Computed values

[HSE06] hexagonal GeSb4Te7 (P-3m1), Pt substituting for Sb (site 1 of 2), 1 in 16 (remark: doubtful: it includes the strain energy of another functional's geometry): substitution energy E_sub = 0.26 eV
[PBEsol] orthorhombic barium gold tin antimonide (Ba2Au4Sn3Sb) (C222, No. 21), gold-site indium (site 1 of 3), 1 out of 12 (remark: doubtful): substitution energy E_sub = 0.18 eV